Mg2AlSn (I4/mmm) by DFT (r2SCAN) → Sn quadrupolar asymmetry parameter η<sub>Q</sub> 0.00